First-principles data

| formula | space group | system | theory | remark | result |
|---|---|---|---|---|---|
| PtSnZrSe$_{3}$Te$_{3}$ | Cm, No. 8 | - | rVV10 | - | mean distance from Pt to its 6 nearest neighbours 2.641 Å; mean distance from Sn to its 6 nearest neighbours 2.830 Å |
| CdLaMg | Cmcm, No. 63 | - | DFT-PBEsol | - | density of states within about 0.4 eV of the Fermi level 0.679 states/eV per atom |
| LaCu2GaSn | P4/nmm | - | DFT-HSE06 | doubtful | density of states within about 0.2 eV of the Fermi level 0.369 states/eV per atom |
| AlCuSeTe | Cc, No. 9 | point defect S$_{\mathrm{Te}}$, on 1 of 10 sublattice sites | rVV10 | doubtful: it includes the strain energy of another functional's geometry | substitution energy -1.04 eV |